{"formula": "tetragonal SrTiO3(001) (SrO termination), clean at the outset, after O→Br exchange of 5.0 O per nm² with 2 Br per O removed", "case": "simulation cell with a 1.21 nm² cross-section parallel to the surface", "xc": "r²SCAN+rVV10", "remark": "a rebuilt layer, which a real surface needn't reach", "highest occupied level of the slab's upper half (relative to vacuum) [eV]": -5.92, "lowest unoccupied level of the slab's upper half (relative to vacuum) [eV]": -3.38}